InF3 bulk phase (R-3c), etch reaction InF3(s) + 2 HCl(g) → InFCl2(g) + 2 HF(g) / RPBE//r²SCAN+rVV10 (remark: only r2SCAN+rVV10 has a lab check's verdict) / energy change of the overall reaction per etched atom: 0.79 eV
amorphous oxide with a metal composition of In:Ga:Zn = 1:3:2, O atom (neighbours Ga at 1.85 Å (which has 4 O), Ga at 1.85 Å (4 O), Zn at 1.89 Å (3 O); 2.84 Å from the defect) at an O vacancy (charge 0; the missing O was bonded to 2 Ga and 1 Zn; nearest metals Ga at 1.5 Å, Ga at 1.8 Å, Zn at 2.7 Å, Ga at 3.4 Å and Zn at 3.5 Å), spectrum broadened by 1 eV, photon energies calibrated using the experimental ZnO peak / r²SCAN with half a core hole (remark: not checked against measurements; a learned potential made the glass) / oxygen K-edge photoabsorption cross section at peak 1 of 3: 1.21 Mb / O K-edge XANES peak height (absolute cross section, 2nd of 3 peaks): 1.46 Mb / O K-edge absorption cross section at the 3rd of 3 peaks: 0.75 Mb
aqueous cleavage of the B-O bond of B(OH)2-OSi(OH)3 (a cluster model of borosilicate glass) by HO2⁻ (keeping its O-O bond), 3 additional explicit water molecules, 1 M etchant, associative mechanism / PBE0-D3(BJ)/SMD//B3LYP-D4 (remark: this method missed its lab check; the change with temperature is unreliable) / per-bond log10 TST rate (rate in s⁻¹) for 1 M etchant at T = 80 °C: 5.6
H-covered Si0.5Ge0.5(001)-(2×1) under −2.0% epitaxial strain, commensurate with Si, reaction Si2H6(g) + H* → SiH3* + SiH4(g) (exchange with a surface group; the molecule's Si atom gives one of its own H atoms to the leaving group, and takes the surface's) at a surface Si atom, lateral cell area of 2.36 nm² / ωB97M-V//r²SCAN+rVV10 with a CCSD(T) cluster correction (remark: not checked against measurements; one random arrangement of the alloy) / forward reaction barrier from the adsorbed state: 2.02 eV / ETS − E(separated reactants): 1.54 eV / reverse reaction barrier relative to the adsorbed product state: 2.08 eV / overall reaction barrier, maximum energy rise from any state to a subsequent state, including product desorption: 2.02 eV
reduced-density amorphous InGaZnO4 (ρ = 5.24 g cm⁻³), H atom (of a hydroxyl; nearest O at 0.964 and 2.64 Å; its O has Ga at 1.95 Å (which has 5 O), In at 2.28 Å (6 O)) at interstitial H (charge -1; as a hydroxyl; nearest metals Ga at 2.4 Å, Zn at 2.8 Å, In at 2.9 Å, Ga at 3.0 Å and Ga at 3.2 Å) / LAK on r²SCAN geometries (remark: such values missed their lab check, which had only other elements; a learned potential made the glass; it may ionize in a larger cell; metals trap two of the electrons, and in HSE06 such forms are almost never as stable as charge +1; includes a lasting rearrangement of the glass) / electric quadrupole coupling constant C_Q of the ²H nucleus: 0.309 MHz / electric field gradient asymmetry parameter: 0.06
CO2 adsorbed on Ru(0001) precovered with 9.8 O per nm², 1.02 nm² cell / rev-vdW-DF2 / q_ads (Bader): -0.01 e / work function change upon adsorption, ΔΦ: -0.04 eV / largest harmonic frequency of the adsorbed species: 2338 cm-1
Dy2O3 (Ia-3), S on O's site / r²SCAN with HSE06 band edges (remark: an unsure finite-size correction; the host's gap may be too narrow; 4f levels left out) / transition level (6+/4+) above Ev: 0.85 eV / transition level (6+/4+) below Ec: 4.60 eV / transition level (4+/2+) above Ev: 0.95 eV / transition level (4+/2+) below Ec: 4.50 eV
Cu in place of one Mo atom 1.4 Å below the Mo(100) surface / r²SCAN+rVV10 on rescaled rev-vdW-DF2 geometries (remark: the same calculation in rev-vdW-DF2 missed its lab check on pure metals) / energy to replace one molybdenum atom with copper using the elemental solids as reservoirs: 1.40 eV / segregation energy E_seg with respect to the same type of site at a depth of 4.6 Å (negative if this site is favoured): 0.00 eV
TiSi2 (Cmcm), Ti-rich by 0.2 at.% / PBEsol + transition-state theory with r²SCAN vibrations (remark: the same calculation in r2SCAN missed its lab check on diffusion in compounds; leaves out a mechanism that could be faster; a lower path may exist) / local Arrhenius slope −kB ∂ln D/∂(1/T) at 300 °C for net-transport, non-tracer D of Si along c: 0.57 eV / lg D of Si parallel to c at 100 °C, mass-transport diffusivity rather than tracer diffusivity, D in cm² s⁻¹: -11.6 / lg D of Si parallel to c at 300 °C, mass-transport diffusivity rather than tracer diffusivity, D in cm² s⁻¹: -9.0 / lg D of Si parallel to c at 400 °C, mass-transport diffusivity rather than tracer diffusivity, D in cm² s⁻¹: -8.2
the reaction RhCp(CO)2* → Rh(cyclo[CCHCHCHCH])(CO)2* + H* on Rh(211) / harmonic transition-state theory on rev-vdW-DF2 (remark: this method missed its lab check on barriers; a bond is so stretched that an adsorbate may be little more than its pieces; the barrier may be too low, as DFT didn't follow the whole path; it probably has a faster way to split) / log10 of the forward rate coefficient in s⁻¹ at 200 °C: 8.5 / log10 of the forward rate coefficient in s⁻¹ at 300 °C: 9.3 / log10 of the forward rate coefficient in s⁻¹ at 400 °C: 9.9
Ir(111) with 1.0×10¹⁴ Cl/cm² on its terrace, etch step *Ir + *Cl → IrCl(g) (the Ir is an adatom, and takes Cl from the terrace), A = 1.02 nm² per surface cell / transition-state theory on r²SCAN+rVV10 (remark: not checked against measurements; the products lie above the transition state; the saddle may be that of another motion) / log10[k(25 °C)/s⁻¹] for crossing the barrier: 10.0 / log10[k(250 °C)/s⁻¹] for crossing the barrier: 11.2 / log10[k(600 °C)/s⁻¹] for crossing the barrier: 11.8
a 5-atom Co cluster on Cu(100), lowest heaped or upright form / r²SCAN+rVV10 / minimum Co–Co distance within the cluster: 2.34 angstrom / distance to the nearest surface Cu atom: 2.41 angstrom / Q_Bader of the cluster: 0.41 e / net Hirshfeld spin moment of the cluster: 10.0 μ_B / cluster–substrate binding energy excluding the relaxation of the detached cluster (positive = bound): 8.81 eV
gas-phase dissociative ionization e⁻ + SiF2(OEt) → SiF2 + OEt⁺ (rearranged) + 2 e⁻ / CCSD(T)//ωB97X-D3(BJ) (remark: not checked against measurements) / Eth (thermochemical, 0 K): 9.20 eV
(101)-oriented α-cristobalite SiO2 with a single-silanol surface concentration of 4.9 × 10¹⁴ cm⁻², O atom (in C5H14InO; bonded to H, C and In; accepting an H bond from O, donating an H bond to O) of reacted InMe2(OiPr) (turned into C5H14InO (with H from the slab, on O)), coverage = 0.61/nm2 / PBEsol ΔSCF on r²SCAN+rVV10 geometries (remark: its lab check passed, but had no case like this; other products may be lower) / O 1s binding energy (referenced to the vacuum level of the adsorbate-free surface, calibrated to one measured line): 538.91 eV / O 1s core-level shift with respect to the substrate line: 0.97 eV
unsaturated bond on Si coordinated by two Si atoms and one O atom close to where the HfO2/SiO2 film meets the Si(001) surface (model 2), 0.5 Å into the Si from interface 1, the upper (001) face of Si against SiO2, total charge +1, reaction: Si-H + H in a bond of the channel → bare Si + H2 / hybrid DFT (HSE06) (remark: one path at one site in one model; this method missed its lab check) / EIS − [E(DB⁰) + E(H2, gas) + E(h⁺ at Si VBM)]: -0.72 eV / energy of the activated complex (ref. neutral DB alone, H2(g) and one hole at the Si VB edge): 0.45 eV / relative energy of the final state (zero = isolated neutral dangling bond + H2 gas + hole at EV of Si): -0.31 eV
slab model of the tetragonal ZrO2 (001) surface (P42/nmc, free-standing, 6 cation layers), Miller indices referred to a 3.6 × 3.6 × 5.2 Å cell, 2 H2O adsorbed per 26 Å² surface cell on each side / r²SCAN+rVV10 (remark: not checked against measurements; the film left that phase as it relaxed, and what it became depends on the search; sensitive to the arrangement of H) / size of the vacuum-level shift from one face to the other: 0.00 eV